First-principles data

A vacancy on Si's site in 4H-SiC (space group P63mc) (4H polytype, quasi-cubic (k) Si site, charge +2) was studied in HSE06 (partly with r²SCAN force constants) + T-matrix (remark: not checked against measurements; the defect's scattering is probably a little low; a charged defect's resonance can depend on the cell's size; the change in the bonds probably reaches beyond the atoms calculated; rough, as its electronic state depends on the k-points; a lower structure may have been missed; this charge state may not be the stable one), where its lowest resonance frequency in phonon scattering from the phase shifts, including broad resonances equals 7.5 THz. An O atom (bonded to 2 Ga and 1 Zn; 3.19 Å from the defect) at interstitial H (charge -1; as H on metal; nearest metals Zn at 1.7 Å, Ga at 1.7 Å, Ga at 3.2 Å, Ga at 3.3 Å and Ga at 3.4 Å) in a-Ga-Zn-O (cation ratio Ga:Zn = 2:1) was studied in DFT (r2SCAN) (remark: such values missed their lab check; a learned potential made the glass; usually not the lowest form at this charge; includes a lasting rearrangement of the glass), where its ¹⁷O QCC (C_Q) equals -4.25 MHz and its EFG asymmetry parameter η equals 0.85. Within r²SCAN+rVV10, t-KNbO3(001) (space group P4mm) between VN(001) electrodes in short circuit (17 cation planes thick, ending in KO, rock-salt VN strained to fit the film, started as one domain, polarity named as it started) (remark: not checked against measurements; the film split into two opposed domains, so its polarization and field are only means; carriers spilled into the film in r2SCAN+rVV10, so barriers and fields reflect a pinned band edge, not the interface; rough, as the potential in the film isn't linear) is found to have a D-field in the middle of the film of 4.9 μC/cm2. the first intermediate in the aqueous cleavage of the Si-O bond of SiF-O at a corner of the prism Si6O9, on the edge between its two triangles, whose other corners bear H (a cluster model of SiO2) by water (helped by H3PO4) (3 further explicit waters, etchant at 1 mol/L, associative path; at this point: adduct) was studied in B3LYP-D4/C-PCM, where its silicon–oxygen separation along the bond to the leaving group equals 1.647 Å. Within HSE06 ΔSCF on r²SCAN geometries, an O atom (neighbours In at 2.03 Å (which has 6 O), In at 2.07 Å (5 O), In at 2.15 Å (6 O); 2.72 Å from the defect) at an O vacancy holding one H (charge +1; as H on metal; the missing O was bonded to 2 In and 2 Ga; nearest metals Ga at 1.8 Å, Ga at 2.6 Å, In at 2.7 Å, Ga at 3.5 Å and Ga at 3.5 Å) in a-In-Ga-O (cation ratio In:Ga = 2:1) (remark: not checked against measurements; a learned potential made the glass; includes a lasting rearrangement of the glass; without the cell's charged background, about 0.2 eV higher per unit of positive charge) is found to have a ΔEB(O 1s) with respect to the pristine-film O average of -0.37 eV. Within ωB97M-V/SMD//B3LYP-D4, the aqueous cleavage of the Si-O bond of Si-OH at a corner of the cage Si4O6, whose other corners bear H (a cluster model of SiO2) by water (model with 3 extra explicit waters, reacting associatively in pure water) (remark: this method missed its lab check; in ωB97M-V/SMD it lies below a neighboring minimum, so is no barrier from that side) is found to have a relative Gibbs energy of TS2 (hydrogen transfer, 25 °C, separated reactants as zero) of 40.6 kJ mol⁻¹ and a ΔG(TS3, H transfer) vs. separated reactants at 25 °C of 41.4 kJ mol⁻¹. Within RPBE + harmonic transition-state theory on rescaled rev-vdW-DF2 geometries and vibrations, near-surface O out-diffusion in Ru(10-11) (most weakly bound atom of a 15.1 atoms/nm² O adlayer (10 per cell), the rest remaining adsorbed, from its most stable site at a depth of 2.15–4.3 Å to its most stable subsurface site within 2.15 Å of the surface) (remark: not checked against measurements) is found to have a decimal logarithm of the rate constant k in reciprocal seconds at 200 °C of 2.4, a decimal logarithm of the rate constant k in reciprocal seconds at 300 °C of 4.3 and a decimal logarithm of the rate constant k in reciprocal seconds at 400 °C of 5.6. Within r²SCAN+rVV10, pyridine adsorbed on Si(100)-(2×1), with one Br on each dimer atom (molecular adsorption, coverage 0.85 nm⁻²) is found to have a sum of the net atomic Bader charges over the adsorbate of 0.01 e and an adsorption-induced vacuum level shift of -0.23 eV. Within r²SCAN-D4/SMD//B3LYP-D4, aqueous-phase scission of the Si-N linkage of the cluster Si(NH2)(OH)2-NHSiH3 (model for Si3N4) by HO2⁻, keeping the anion's O-O bond unbroken (with 3 extra explicit water molecules and 1 M etchant, via an associative route) (remark: this method missed its lab check; the change with temperature is unreliable; a deeper minimum may come first, from which it would be higher; ωB97M-V's Si-N barriers are far below those from measured etch rates) is found to have a log10 of the pseudo-first-order Eyring rate constant per bond in s⁻¹ at 80 °C and 1 mol/L etchant of 7.4. Ti at an interstitial site near the interface between (001)-oriented silicon and its SiO2 overlayer in model 2 (1.0 Å into the Si from interface 1, bonded to 3 O + 1 Si at charge +2, bonded to 3 O + 1 Si at charge -1) was studied in HISS (remark: one site in one model; a metastable level in HSE06), where its defect level (0/-1) above EV of silicon equals 0.57 eV. Co on Zr's site in monoclinic ZrO2 (space group P21/c) (charge +2, spin 5/2, about C1 symmetry, nucleus: Zr with 7 O at 2.02 to 2.28 Å, 3.93 Å from the atom with the most spin) was studied in DD-PBE0 on HSE06 geometries (remark: hardly checked against measurements for such a metal; a lower, rearranged state exists; the ground state is unsure; the isotropic part is numerically unsure by about 3 MHz; the isotropic part lacks core polarization), where its ⁹¹Zr isotropic hyperfine coupling constant equals 3.52 MHz. CH3OH(ads) → CH2OH(ads) + H(ads) on MeCp-covered Ir(211) (1.6 MeCp/nm²) (simulation cell of 1.82 nm² in the surface plane) was studied in rev-vdW-DF2, where its dTS(C-H), breaking bond equals 1.39 Å, its magnitude of the imaginary vibrational wavenumber at the saddle point, slab kept rigid equals 694 1/cm, its net Bader charge of the adsorbate at the transition state equals 0.02 e and its zero-point energy correction to the forward activation energy equals -0.13 eV. gaseous Hf(O)H2 (name: dihydridooxohafnium) was studied in B2GP-PLYP-D3(BJ)//ωB97X-D3(BJ) (remark: this method's mean absolute error is over its lab check's limit), where its adiabatic electron affinity Eea equals 1.41 eV. A surface O atom (bonded to 3 Hf, and to Ni of the adsorbate; 1.2 Å below the adsorbate-free surface's top heavy atom) beside the adsorbed product of the step Ni(CO)4 → Ni(CO)3* + CO on hydroxylated (-111) face of monoclinic-phase HfO2 bearing 2.3 terminal and 2.3 bridging OH groups per square nanometer (adsorption density 0.76 nm⁻²) was studied in r²SCAN on r²SCAN+rVV10 geometries (remark: the product may have lower forms), where its Q_Bader of O (ground state) equals -1.31 e and its Bader atomic charge q(O) in the core-hole final state, hole charge counted equals -0.82 e. (100) cleavage through a layer of substitutional Be on Mo sites in Mo (space group Im-3m, #229) (2.52 Be atoms/nm² (1 per 4 primitive surface cells), charge-neutral supercell, cleaved between atomic layers 1.58 Å apart) was studied in PBEsol on rescaled r²SCAN geometries (remark: not checked against measurements; may be of another magnetic state), where its relaxed work of separation W_sep (both surfaces combined) equals 6.47 J/m^2. The ligand transfer F* + HCOOH → HCOO* + HF, which hands HCOO to a top Sc atom (originally bonded to 5 F) on ScF3(100) at its fivefold site (1.62 nm² cell) was studied in HSE06-D3(BJ)//r²SCAN+rVV10 (remark: r2SCAN+rVV10 missed its lab check on barriers; a lower path may exist; the product has a lower form), where its highest overall barrier between any state and a later state, with the desorption step counted equals 1.86 eV. CH3N(C)CH2CNCH(ads) → CH3N(C)CH2CNC(ads) + H(ads) on the Co(0001) surface was studied in r²SCAN+rVV10//rev-vdW-DF2 (remark: the same calculation in rev-vdW-DF2 missed its lab check; its magnetic state may differ from rev-vdW-DF2's), where its barrier height from the adsorbed reactant to the transition state equals 0.48 eV. F on the Se site in zinc-blende ZnSe (charge state +1, off-center F, free-carrier scattering neglected, defect concentration 1×10²⁰ cm⁻³) was studied in PBEsol (partly with r²SCAN force constants) + T-matrix and Boltzmann transport (remark: the same calculation in r2SCAN missed its lab check on dopants that give free carriers; the defect's scattering is probably a little low; rough, as a distortion around the defect is nearly unstable), where its κ_lat at 300 K with the defect modeled as a pure force-constant perturbation equals 8.47 W m-1 K-1. gaseous AlH2(SMe) (name: dihydrido(methanethiolato)aluminium) was studied in G0W0@ωB97X-D3(BJ)//ωB97X-D3(BJ) (remark: not checked against measurements), where its vertical ionization energy from occupied level 2 (counted from the HOMO, degenerate levels as one) equals 10.6 eV, its vertical ionization energy from occupied level 3 (counted from the HOMO, degenerate levels as one) equals 11.5 eV, its vertical ionization energy from occupied level 4 (counted from the HOMO, degenerate levels as one) equals 12.8 eV, its vertical ionization energy from occupied level 5 (counted from the HOMO, degenerate levels as one) equals 14.2 eV, its vertical ionization energy from occupied level 6 (counted from the HOMO, degenerate levels as one) equals 15.1 eV and its vertical ionization energy from occupied level 7 (counted from the HOMO, degenerate levels as one) equals 15.6 eV. one Cl atom on suspended monolayer h-BN with a tetravacancy from removing one N and its three nearest neighbours, its 6 edge atoms each passivated by one H (at the point of landing) was studied in r²SCAN+rVV10, where its perpendicular distance to the sheet mid-plane equals 2.30 Å, its Bader charge q on the Cl atom equals -0.41 e, its local magnetic moment of Cl (PAW sphere) equals 0.40 μB, its nearest-neighbor distance from guest Cl to sheet H equals 2.20 Å, its nearest-neighbor distance from guest Cl to sheet N equals 2.63 Å and its nearest-neighbor distance from guest Cl to sheet B equals 2.84 Å. The removal of one surface atom as GeCl4(g) on 3.3 Cl atoms nm⁻² on initially bare Si0.5Ge0.5(100) with p(2×2) buckled dimers (lateral cell area of 1.23 nm²) was studied in HSE06//r²SCAN+rVV10 (remark: not checked against measurements; an upper bound; one random arrangement of the alloy), where its ΔE_removal at the most favorable site found, with any ligands drawn from the surface equals 6.28 eV. Within DFT (r2SCAN), the 14 O atoms (those within 4 Å of the defect) at an O vacancy holding one H (charge +1; as H on metal; the missing O was bonded to 2 In and 2 Ga; nearest metals Ga at 1.9 Å, In at 2.1 Å, In at 2.3 Å, Ga at 2.5 Å and Ga at 3.7 Å) in a-In-Ga-O (cation ratio In:Ga = 1:2) (remark: not checked against measurements; a learned potential made the glass; the structure isn't a minimum in HSE06; without the cell's charged background, about 0.2 eV higher per unit of positive charge) is found to have an average initial-state O 1s BE shift vs. the same atoms in the defect-free cell of 0.14 eV. Within hybrid DFT (HSE06), interstitial O near the interface of amorphous HfO2 on amorphous SiO2 (4.0 Å into the amorphous SiO2 from interface 1, bonded to 2 O at charge +2, bonded to 3 Hf at charge -2) (remark: one site in one model; a metastable level; the defect moves or rebonds away from this site; not converged with the cell's size; its depth differs with its charge; this method missed its lab check) is found to have a (-1/-2) charge transition level above the VBM of amorphous HfO2 of 1.15 eV, an EC − Et (-1/-2, a-HfO2) of 4.40 eV, a (-1/-2) charge transition level above the VBM of amorphous SiO2 of 1.94 eV and an EC − Et (-1/-2, a-SiO2) of 5.54 eV. Within r²SCAN+rVV10, the reaction Si-N + H2 → Si-H + H-N of one molecule with one Si-N bond in Hf2Si2O5N2 with an amorphous structure (at one 1.78 Å bond picked for a low product, with the attacked Si bonded to 3 O and 1 N, and the leaving N to 3 Si at angles of 116° and 120° to the bond, at the transition state) (remark: a learned potential made the glass) is found to have a Bader atomic charge Q of the attacked silicon centre of 3.16 e, a Bader charge q(N) of the leaving atom of -2.14 e, a Bader charge on the attacking H atom of the molecule of -0.48 e and a Bader charge of the transferred hydrogen of 0.35 e. Within rev-vdW-DF2//r²SCAN+rVV10, the etch step *GaF + F2(g) → *GaF-F + F (on 1 As), where F is shared with Ga (F2 splitting its F-F bond; once the site has reacted with 1 F2) on (110) face of GaAs with no preadsorbed species (periodic slab with a lateral area of 1.35 nm²) (remark: not checked against measurements) is found to have an adsorption energy of the pre-reaction complex (negative if exothermic) of -0.13 eV and an energy of reaction (infinitely separated reactants to product) of -5.25 eV. Within harmonic transition-state theory on optB88-vdW//rev-vdW-DF2, the reaction CH2OH* → CHOH* + H* on Al-terminated Ni2Al3(10-11) (remark: the same calculation in rev-vdW-DF2 missed its lab check on barriers) is found to have a 200 °C forward rate constant, log10(k/s⁻¹) of -2.3, a 300 °C forward rate constant, log10(k/s⁻¹) of 0.5, a 400 °C forward rate constant, log10(k/s⁻¹) of 2.5 and a log10(k_rev/s⁻¹) at 300 °C, per site at unit coverages of 2.6. Within RPBE ΔSCF on r²SCAN+rVV10 geometries, a Cl atom (bonded to 3 W of the surface) of the adsorbed product of the step BCl3 → BCl2* + Cl* on uncovered (110) face of tungsten (adsorption density 0.88 nm⁻²) (remark: not checked against measurements; the product may have lower forms) is found to have a Cl 2p3/2 binding energy shift relative to Cl bonded to B in gas-phase BCl3 (work function of the adsorbate-free surface added) of -2.42 eV. Within G0W0@ωB97X-D3(BJ)//ωB97X-D3(BJ), gaseous GeF4(NH3) (name: amminetetrafluorogermanium) is found to have a vertical ionization energy from occupied level 1 (counted from the HOMO, degenerate levels as one) of 13.7 eV, a vertical ionization energy from occupied level 2 (counted from the HOMO, degenerate levels as one) of 14.2 eV, a vertical ionization energy from occupied level 3 (counted from the HOMO, degenerate levels as one) of 14.9 eV, a vertical ionization energy from occupied level 4 (counted from the HOMO, degenerate levels as one) of 15.4 eV, a vertical ionization energy from occupied level 5 (counted from the HOMO, degenerate levels as one) of 17.1 eV and a vertical ionization energy from occupied level 6 (counted from the HOMO, degenerate levels as one) of 17.2 eV. Within ωB97M-V//r²SCAN+rVV10, the reaction O-Ga(NMe2)2* + H → O-Ga(NMe2)* + HNMe2 (ligand's removal by a hydrogen atom; following O-H* + Ga(NMe2)3 → O-Ga(NMe2)2* + HNMe2; the grafted Ga is bonded to one O and one OH of the surface) on silanol-terminated SiO2(101) in the α-cristobalite structure, αOH = 4.9 OH/nm² (single silanols only) (1.63 nm² slab cell) (remark: not checked against measurements; the saddle may be that of another motion) is found to have a transition-state energy relative to the adsorbed state of 0.16 eV, a relative energy of the transition state (zero = separated reactants) of 0.18 eV, an activation energy of the reverse reaction starting from the adsorbed products of 1.89 eV and an energetic span δE, max(Ej − Ei) with state j after state i, desorption included of 0.94 eV. Within hybrid DFT (HSE06), S on Ge's site next to interstitial F in diamond-cubic Ge (space group Fd-3m) (net spin 1 μB at charge 0 and 0 μB at charge -1) (remark: one charge is never the lowest (negative U); it has rearranged away from the named sites; one vibration describes it poorly; such barriers missed their lab check, and real ones can be far lower) is found to have an Eb,n (classical, CC diagram, q = 0 before capture) of 0.07 eV. Au solute in ZrC (space group Fm-3m, #225) (element-rich limits at μi = μi(pure element) or where a vacancy formation energy reaches zero, other compounds neglected) was studied in DFT (r2SCAN) (remark: this method missed its lab check; this route is in doubt), where its activation energy for Zr-vacancy-mediated diffusion at equilibrium under Zr-rich conditions, referenced to the most stable site equals 13.11 eV and its activation energy for Zr-vacancy-mediated diffusion at equilibrium under C-rich conditions, referenced to the most stable site equals 9.68 eV. A Zn atom (neighbours O at 1.97, 2.02, 2.04 and 2.11 Å; nearest metal In at 3.12 Å) in a-In-Zn-O (cation ratio In:Zn = 5:1) (defect-free, melt-quenched sample 5) was studied in DFT (r2SCAN) (remark: not checked against measurements; a learned potential made the glass), where its initial-state Zn 1s core-level binding energy shift relative to the Zn average in the defect-free film equals 0.44 eV.